Computed values

| crystal | space group | system | method | remark | result | measured |
|---|---|---|---|---|---|---|
| zinc-blende MgSe | - | (111) plane strained biaxially by +2.4% | DD-r²SCANH | - | calculated band gap 4.25 eV | unstrained MgSe (zincblende, F-43m): band gap 4.0 eV |
| Ba3Mg2ZnCu6 | C2/m | - | LDA | - | volume 21.9 Å³ per atom | - |
| ordered Mg₀.₅Zn₀.₅S₀.₇₅Se₀.₂₅ | P3m1, no. 156 | -1% [11-20] uniaxial strain | PBEsol | without LO-TO splitting | highest zone-center phonon 384 cm⁻¹ | - |
| Zn₂ZrO₄ | C2/m, no. 12 | - | AM05 | - | calculated smallest direct gap 2.958 eV | - |
| NaCdPSe₄ | I-4, no. 82 | constrained to the NaCdPS₄ lattice | DSH | - | calculated band gap 3.41 eV | - |
| B5N3As2 | Imm2 | - | PBEsol | - | volume 8.6 Å³ per atom | - |
| ordered ScIn₀.₅Al₀.₅ | P4/mmm, no. 123 | - | PET-MAD-S 1.6 (machine-learned potential) | - | volume 20.8 Å³ per atom | - |
| AuCu₄InSn₂ | Pmm2, no. 25 | - | MS-B86bl | doubtful: it includes the strain energy of another functional's geometry | energy of mixing from AuCu4Sn3 and AuCu4In3 in the Pmm2 structure 3.695 meV/atom | - |
| V₂Al₃ | P-1, no. 2 | - | HSE06 | - | volume 14.2 Å³ per atom | - |
| MgPb₂SnTe₄ | C2/m, no. 12 | - | PBEsol | - | density 7.159 g/cm³; mean distance to the nearest neighbour 3.066 Å; lattice constant a 14.79 Å; lattice constant b 4.439 Å; lattice constant c 7.657 Å; β of the conventional cell 99.76 ° | - |
| 2H-YCuO2 | P63/mmc | +1.2% shear strain between [11-20] and [1-100] | DD-r²SCANH+SOC | - | calculated band gap 4.53 eV | unstrained YCuO2 (phase not stated): optical gap 3.5 eV |
| Y₂B₂O₄SeS | Cm, no. 8 | - | r²SCAN+D3(BJ) | doubtful | hole mass (harmonic mean over directions) 0.815 m_e | - |